According to SevenNet-l3i5 (machine-learned potential), cubic RuMo7 (Im-3m, no. 229) has a volume of 16 Å³/atom.